silver atom replacing aluminum at the Σ3 [1-10](111) symmetric tilt grain boundary in RhAl of CsCl type, one solute per 0.61 nm² of GB, occupying the Al site that is most compressed by r²SCAN (remark: not checked against measurements) → solute segregation energy, referenced to a substitutional site in bulk RhAl (negative values favour segregation) 0.02 eV
Ti replacing Al at the coincidence interface of RhAl(110) with O-terminated α-quartz SiO2(0001), one impurity atom per 1.25 nm², near-coincidence match of 10:6 surface cells, in-plane rotation 0°, misfit accommodated by straining SiO2 0.9% and -1.1% by r²SCAN (remark: not checked against measurements; an idealized interface, with no sites tried inside the SiO2; the partner has distorted) → min E_seg vs. substitutional solute in bulk RhAl (E_seg < 0: segregation favored) -0.88 eV